Computed values

DFT-PBEsol run on C54 TiSi2, -0.75% axial strain in the [010] direction finished: maximum first-shell bond length around silicon = 2.764 Å, average transverse strain = 0.052 %
DFT-r2SCAN run on SiGe in Pmma, -1% biaxial strain in the (001) plane finished: maximum first-shell bond length around silicon = 2.391 Å, ε_⊥ (normal to the (001) plane) = 0.715 %
DFT-PBEsol run on sinoite (Si2N2O), +1% axial strain in the [010] direction finished: maximum first-shell bond length around silicon = 1.738 Å, average transverse strain = -0.162 %